DFT results

Calculations on ordered Ge₀.₅Si₀.₅O₂ (P2₁/c) (+2.25% uniaxial strain along [001], other dimensions held) with PBEsol yield a CBM effective mass of 0.34 mₑ.
With PBE+D3(BJ), we obtain for ordered In₀.₂₅Al₀.₇₅N (P3m1) (at 15 GPa) a direction-averaged optical dielectric constant of 5.074 and a n_avg (long-wavelength limit, mean over directions) of 2.252.
With rev-vdW-DF2, we obtain for ordered Ge₀.₅Sn₀.₅O (P4mm) a calculated direct band gap of 1.994 eV.
With r2SCAN, we obtain for Fe5Pd2PtNi2 (P4mm) (on the lattice of Fe5Co2PtNi2) a calculated band gap of 0.00 eV.
Calculations on AgNaS (Pnma) (on the lattice of AgCuS) with PBEsol yield a mean nearest-neighbour distance of 2.521 angstrom and a mean bond length between the Na site and its 3 nearest neighbours of 2.781 angstrom.
With PBEsol, we obtain for Al₂O₃ (R3̄) a Voigt–Reuss–Hill shear modulus of 130.9 GPa, a VRH-averaged elastic modulus E of 321.7 GPa, an elastic modulus C11 of 457.9 GPa, an elastic modulus C12 of 127.0 GPa and an elastic modulus C13 of 74.67 GPa. In experiments on Al2O3 (phase not stated), the Young's modulus is 390 GPa (298 K). In experiments on Al2O3 (trigonal, R-3c), the shear modulus is 163 GPa (polycrystal, 293 K).
With PET-OMat-S (machine-learned potential), we obtain for PbGe2C3 (P3m1) (on the lattice of PbSi2C3) (remark: without LO-TO splitting) a highest optical phonon frequency at Γ of 802 cm^-1.
Calculations on Co₃Ni₃Cu₂ (Pmm2) with EAM (force field) (remark: without LO-TO splitting) yield a highest optical phonon frequency at Γ of 313 cm^-1.
Calculations on SrCaTi2O6 (I-42m) with MS2 (remark: doubtful) yield an orientationally averaged effective hole mass (harmonic average) of 1.914 mₑ.
Calculations on cubic perovskite LaAlO₃ with LAK yield a CBM effective mass of 0.56 mₑ.
With r2SCAN, we obtain for Ni₅Li₄Ga (P4/m) a formation energy from the elements of 0.04 eV per atom.
Calculations on MgCuPCl (Pmm2) with PBE yield a mean atomic volume of 22.7 Å³ per atom.